DFT results

Compound & Space group & System & Theory & Remark & Result \\
\hline
Sb3AsSe6 & P2_1/m & sheet, 1 monolayer & HISS & - & calculated E_g 1.39 eV \\
chalcopyrite CuInS2 & I-42d & Ca substituting for Cu, 1 in 8 & LDA & doubtful: it includes the strain energy of another functional's geometry & substitution energy E_sub -1.66 eV \\
Ta4W4Mo3 (110) & C2/m & 8.9 Å thick layer & r2SCAN & - & DOS within ~0.2 eV of E_F 0.733 states/eV per atom \\
Y3Sc2InN6 (010) & Cmmm & 21.3 Å thick layer & HSEsol & doubtful: it includes the strain energy of another functional's geometry & E_surf 1.20 J m-2 \\